First-principles data

Compound  Space group  Method  Energy of mixing from Nb3Mo13 and Ta3Mo13 in the Pm-3m structure [meV/atom]
Ta₂NbMo₁₃  P4/mmm, tetragonal  HISS  0.248